First-principles data

Cs₂AlHF₄ in #62 was studied in r2SCAN, where its shear modulus equals 18 GPa and its Young's modulus equals 45 GPa.
Cs₂BaCl₄ in #122 was studied in r²SCAN+U, at the ground state's structure, where its estimated depth of Ce³⁺'s 5d level below the conduction band equals 2.00 eV.
MgAl₂Se₄ in #166 was studied in HSE06, where its computed band gap equals 2.09 eV.
Rb₃GeTe₃(311̄) surface in #15 was studied in r²SCAN+rVV10 (remark: may be polar), where its surface energy equals 0.36 J/m².